| formula | case | method | remark | intensity-weighted average harmonic wavenumber [cm⁻¹] |
|---|---|---|---|---|
| α-cristobalite SiO2(101) with 4.9 single silanols per nm² | band of the symmetric C-H stretch of CH3 bonded to N (4 modes per cell) at the reacting site after the step O-SiMe3* + SiH(NMe2)3 → O-SiH(NMe2)2* + SiMe3(NMe2) (earlier: SiMe3(NMe2) binds at O-H and loses NMe2 as HNMe2), 1.6 nm² cell | DFT (PBEsol) | such values missed their lab check in r2SCAN+rVV10; the product may have lower forms | 2900 |